Calculated properties

NbRu3Co2 [P-6m2]; AM05; atomic volume: 13.0 Å^3/atom
ordered Ge0.25Si0.75 [P2/m, No. 10]; HSE; atomic volume: 20.7 Å^3/atom
Mg2LaHgP3 [P63/mmc, No. 194]; r²SCAN; atomic volume: 24.1 Å^3/atom
Ga4SnSb2Se [I-42m]; r²SCAN; atomic volume: 27.9 Å^3/atom
AgAlSeS [I212121, No. 24]; PET-OMAD-S (machine-learned potential); atomic volume: 22.3 Å^3/atom
Ti3NbMoAl [I4/mmm, No. 139]; r²SCAN; atomic volume: 16.5 Å^3/atom
MgLa2SnO6 [R-3, No. 148], under uniaxial strain of +1.6% in the [0001] direction; optPBE-vdW; atomic volume: 13.4 Å^3/atom
TaNbIn [I4mm, No. 107]; GGA-PBEsol; atomic volume: 18.8 Å^3/atom